Calculated properties

When Ni2Al3 (P-3m1) is measured, the formation enthalpy is -282.42 kJ/mol (298 K). We ran r²SCAN on Ni2Al3 (P-3m1) and found that its ΔH_f is -0.6 eV per atom.